In3Al2GaP5As (space group P1) / DFT-PBE / average nearest-neighbor distance around Al (CN = 4): 2.410 angstrom